DFT results

With DFT-r2SCAN, we obtain for an In atom (bonded to 5 O; 2.81 Å from the defect) at interstitial H (charge -1; as H on metal; nearest metals Zn at 1.7 Å, In at 1.8 Å, In at 2.8 Å, Ga at 3.3 Å and Zn at 3.5 Å) in melt-quenched amorphous InGaZnO4 (quench rate 3 K/ps) (remark: such values missed their lab check, which had only other elements; a learned potential made the glass; usually not the lowest form at this charge) a quadrupole coupling C_Q of ¹¹⁵In of -155 MHz and a field-gradient asymmetry η of 0.38.